single Br atom inserted into amorphous MoN, in one cell, at the most stable site, with nearby atoms Mo 2.49, Mo 2.54, Mo 2.57, N 2.64, Mo 2.81, N 2.83, N 2.83, N 2.86 Å away / DFT-r2SCAN (remark: a most stable site has a host atom moved to another place, and a lower one may have been missed; a learned potential made the glass) / net Bader charge of the bromine atom: -0.46 e / approximate volume change per added Br atom: 13.4 Å³ / shift in the cell's net magnetic moment on Br addition: 0.83 Bohr magnetons / largest single-atom displacement in the host matrix (species: N): 2.86 angstrom
bare Mo(110) surface, Br atom (bonded to 3 Mo of the surface; one of 3 alike) of reacted SiBr4 (split into BrSi (on Mo) and 3 × Br (on Mo)), adsorbed at a surface density of 0.89 × 10¹⁴ per cm² / r²SCAN on r²SCAN+rVV10 geometries (remark: other products may be lower) / ground-state partial charge on Br from Bader analysis: -0.55 e / net Bader charge of the core-ionized bromine atom, core-hole charge included: -0.06 e / screening electrons gained by the adsorbate with the core hole (Bader count, which overstates charge transfer): 0.57
bare Co(0001) surface, Br atom (in BrSi; bonded to Si) of reacted SiBr4 (split into BrSi (on Co) and 3 × Br (on Co)), adsorbed at a surface density of 1.19 × 10¹⁴ per cm² / r²SCAN on r²SCAN+rVV10 geometries (remark: other products may be lower) / ground-state partial charge on Br from Bader analysis: -0.65 e / net Bader charge of the core-ionized bromine atom, core-hole charge included: -0.04 e / screening electrons gained by the adsorbate with the core hole (Bader count, which overstates charge transfer): 0.96
Ru(0001), with a quarter layer of O in hcp hollows (2×2), Br atom (bonded to 3 Ru of the surface) of reacted TiBr4 (split into Br3Ti (on O and Ru) and Br (on Ru)), coverage 0.99 per nm² / r²SCAN on r²SCAN+rVV10 geometries (remark: other products may be lower) / ground-state partial charge on Br from Bader analysis: -0.31 e / net Bader charge of the core-ionized bromine atom, core-hole charge included: 0.07 e / screening electrons gained by the adsorbate with the core hole (Bader count, which overstates charge transfer): 0.69
Ta in Im-3m, interstitial Br, most stable site, Br next to 6 Ta / DFT-r2SCAN / Br Bader charge: -1.16 e / Br Bader volume: 17.2 Å³
Ni in Fm-3m, No. 225, interstitial Br, ferromagnetic state, another low-lying configuration, 7-fold Ni-coordinated Br, offset by 1.52 Å from the nearest ideal Ni position / RPBE / Br Bader charge: -0.35 e / Br Bader volume: 14.2 Å³ / Br magnetic moment: 0.05 Bohr magnetons / change in total magnetic moment relative to the perfect crystal: -2.9 Bohr magnetons
amorphous HfO2 bearing 6.7 OH groups per square nanometer, Br atom (bonded to Si, and to Hf of the surface) of intact adsorbed SiBr4, adsorbed at a surface density of 0.84 × 10¹⁴ per cm² / r²SCAN on r²SCAN+rVV10 geometries (remark: one small patch, and a learned potential made the glass; at best metastable, as a reacted form is lower) / ground-state partial charge on Br from Bader analysis: -0.65 e / net Bader charge of the core-ionized bromine atom, core-hole charge included: 0.04 e / screening electrons gained by the adsorbate with the core hole (Bader count, which overstates charge transfer): 0.17